Simulation summary

crystal & space group & case & method & result \\
\hline
ZrNbO$_{4}$ & R-3m, #166 & -2.25% strain along [11-20], no Poisson relaxation & PET-OMat-S (machine-learned potential) & strain energy 6.889 meV per atom; uniaxial normal stress (compression negative) -9.451 GPa \\
Li4NaF5 & I4/mmm & +1.12% shear strain between [001] and [100] & DFT-PBEsol & strain energy 0.157 meV per atom; σ$_{shear}$ 0.500 GPa \\
Zn$_{3}$CdS$_{2}$SeTe & Cm, #8 & (001) biaxial strain, ε = +1% & Stillinger-Weber (force field) & strain energy 1.964 meV per atom; mean in-plane normal stress in the tension-positive convention 1.314 GPa \\
MoSi$_{4}$C$_{5}$ & P3m1, #156 & [11-20] axis strained uniaxially by +1.6% & PET-OMAD-S (machine-learned potential) & strain energy 2.962 meV per atom; uniaxial normal stress (compression negative) 5.320 GPa \\
ZrTi3Si8 & Amm2 & -0.75% uniaxial strain along [100] & DFT-PBEsol & strain energy 0.659 meV per atom; uniaxial normal stress (compression negative) -2.019 GPa \\
PtPdSi & Pm, #6 & (001) biaxial strain, ε = +2.25% & SevenNet-l3i5 (machine-learned potential) & strain energy 6.699 meV per atom; mean in-plane normal stress in the tension-positive convention 3.059 GPa \\
C & - & sheet, +1.2% uniaxial strain in its plane, at right angles to a shortest lattice vector & PET-OMAD-S (machine-learned potential) & strain energy 3.866 meV per atom; uniaxial stress (tension positive) 3.918 N/m \\
MnFePtCo & P4mm, #99 & [001] axis strained uniaxially by -1.5% & CHGNet 0.3.0 (machine-learned potential) & strain energy 0.459 meV per atom; uniaxial normal stress (compression negative) -0.825 GPa \\
PbSnSeTe & P4/mmm, #123 & [110] axis strained uniaxially by +2% & PET-MAD-S 1.6 (machine-learned potential) & strain energy 3.786 meV per atom; uniaxial normal stress (compression negative) 1.888 GPa \\
trigonal Te & - & [1-100] axis strained uniaxially by +1% & PBE+D3(BJ) & strain energy 0.344 meV per atom; uniaxial normal stress (compression negative) 0.314 GPa \\
SiP$_{2}$O$_{7}$ & P6$_{3}$/m, #176 & (0001) biaxial strain, ε = +1% & PET-OMAD-S (machine-learned potential) & strain energy 1.052 meV per atom; mean in-plane normal stress in the tension-positive convention 1.415 GPa \\
Ti$_{2}$N$_{2}$O & Cmc2$_{1}$, #36 & (100) biaxial strain, ε = -1% & DFT-PBEsol & strain energy 1.339 meV per atom; mean in-plane normal stress in the tension-positive convention -1.134 GPa \\
VMo$_{4}$ & Fmmm, #69 & -4.5% strain along [100], no Poisson relaxation & PET-OMAD-S (machine-learned potential) & strain energy 41.70 meV per atom; uniaxial normal stress (compression negative) -20.93 GPa \\
LuGaO$_{3}$ & P6$_{3}$/mmc, #194 & shear strain of +2.25% between the [0001] and [11-20] directions & SevenNet-l3i5 (machine-learned potential) & strain energy 2.020 meV per atom; σ$_{shear}$ 2.372 GPa \\
Zn$_{2}$SSe & P3m1, #156 & (0001) plane strained biaxially by +2%, remaining dimensions unchanged & DFT-PBE & strain energy 6.940 meV per atom; mean in-plane normal stress in the tension-positive convention 2.786 GPa \\
rutile TiO2 & P42/mnm & +3% uniaxial strain along [110] & Buckingham (force field) & strain energy 11.85 meV per atom; uniaxial normal stress (compression negative) 12.10 GPa \\
WMo$_{3}$S$_{3}$Se$_{5}$ & P3m1, #156 & (0001) biaxial strain, ε = -1.2% & PBE+D3(BJ) & strain energy 4.541 meV per atom; mean in-plane normal stress in the tension-positive convention -3.087 GPa \\
ε-FeSi & P2$_{1}$3, #198 & (111) plane strained biaxially by +2%, remaining dimensions unchanged & DFT-PBE & strain energy 13.66 meV per atom; mean in-plane normal stress in the tension-positive convention 9.671 GPa \\
SrMgS$_{2}$ & R-3m, #166 & +2% strain along [11-20], no Poisson relaxation & DFT-PBE & strain energy 2.477 meV per atom; uniaxial normal stress (compression negative) 1.828 GPa \\
TaNbWC$_{3}$ & P3m1, #156 & (0001) plane strained biaxially by -1.5%, remaining dimensions unchanged & PET-OMat-S (machine-learned potential) & strain energy 12.07 meV per atom; mean in-plane normal stress in the tension-positive convention -11.85 GPa \\
NbAl$_{5}$ & P6$_{3}$22, #182 & [0001] axis strained uniaxially by +0.8% & DFT-PBE & strain energy 0.343 meV per atom; uniaxial normal stress (compression negative) 0.989 GPa \\
InGa$_{3}$As$_{4}$ & P-43m, #215 & (001) biaxial strain, ε = +2.4% & GFN1-xTB (tight binding) & strain energy 6.171 meV per atom; mean in-plane normal stress in the tension-positive convention 1.659 GPa \\
CeZrNi$_{4}$ & F-43m, #216 & +3% strain along [111], no Poisson relaxation & SevenNet-0 (machine-learned potential) & strain energy 7.680 meV per atom; uniaxial normal stress (compression negative) 5.373 GPa \\
LaAlO$_{3}$ & Imma, #74 & [001] axis strained uniaxially by +2% & MACE-MPA-0+D3(BJ) (machine-learned potential) & strain energy 4.226 meV per atom; uniaxial normal stress (compression negative) 6.155 GPa \\